Simulation summary

When CaGeN2 [I-42d] is calculated with DD-r2SCANH with spin-orbit coupling, the DD-r²SCANH Eg(min. direct) − Eg(fundamental) is 0.00 eV.

We ran DFT-r2SCAN on Li2NiO3 [C2/m] and found that its E_f is -1.7 eV atom⁻¹.

When BaPdSi [P213] is calculated with DFT-PBE, the total magnetic moment per atom is 0.0 μ_B/atom.

We ran DFT-r2SCAN on Li2BaSb [P4/nmm] and found that its total magnetic moment per atom is 0.0 μ_B/atom.

We ran DFT-r2SCAN on Tl4NdTe5 [R-3m] and found that its atomic volume is 35 Å3/atom.

We ran r2SCAN+U on NiVF6 [R-3] and found that its ρ is 3.87 g/cm^3.

We ran DFT-PBE on KLiBeCl4 [Ama2] and found that its calculated smallest direct gap is 5.79 eV.

We ran r2SCAN linear response, mean field on CoTcO3 [R3c] and found that its linear-response MFA antiferromagnetic transition temperature T_N is 679 K.

We ran DFT-PBE on NpPd2 [Fd-3m] and found that its total magnetic moment per atom is 1.4 μ_B/atom.

We ran DFT-r2SCAN on BaCoMnS4 [I-4] and found that its maximum magnetic moment on an individual atom is 2.99 Bohr magnetons and its Js is 0.00 T.

We ran DFT-HSE06 on PbSn5O6 [P4mm] and found that its calculated E_gap is 1.0 eV.

When BaHg2Sn2 [P4/nmm] is calculated with the RPA on formation and cohesion (on PBEsol's orbitals), the RPA cohesive energy is 2.18 eV atom⁻¹.